PbGe (space group F-43m, no. 216) by LDA (VWN) -> DOS within ~0.2 eV of E_F 0.174 states/eV per atom, average v_F 8.431 10⁵ m/s
PdSe2 (space group P63/mmc) by rVV10 -> DOS within ~0.2 eV of E_F 0.606 states/eV per atom, total energy with respect to the Pbca structure 229.2 meV atom⁻¹
WMo4 (space group I4/m), +1.5% biaxial strain in the (100) plane by DFT (LDA) -> DOS within ~0.2 eV of E_F 0.583 states/eV per atom, E_strained − E_unstrained 9.901 meV atom⁻¹, average in-plane stress (σ_xx + σ_yy)/2 (tensile > 0) 7.244 GPa
NbZrN2 (space group P3m1, no. 156) by r²SCAN+rVV10 -> DOS within ~0.2 eV of E_F 0.654 states/eV per atom, average v_F 3.046 10⁵ m/s
La2CdGe (space group Amm2, no. 38) by DFT-PBEsol -> DOS within ~0.2 eV of E_F 1.115 states/eV per atom, average v_F 2.025 10⁵ m/s
Ni5Cd4Ga (space group P4/m, no. 83), on the lattice of Ni5Zn4Ga by DFT (LDA) -> DOS within ~0.2 eV of E_F 0.503 states/eV per atom
YIn3 (space group Fm-3m, no. 225), at 3 GPa by LDA (VWN) -> DOS within ~0.2 eV of E_F 0.691 states/eV per atom, average v_F 7.078 10⁵ m/s
Ti2CS2 (space group I4/mmm, no. 139) by MS2 (remark: doubtful) -> DOS within ~0.2 eV of E_F 0.158 states/eV per atom